Computed values

Calculations on the Σ9 (111)/(-1-15)[1-10] asymmetric tilt grain boundary in rock-salt TiC with RPBE (remark: not checked against measurements) yield an excess energy of the grain boundary per unit area of 1.877 J/m^2.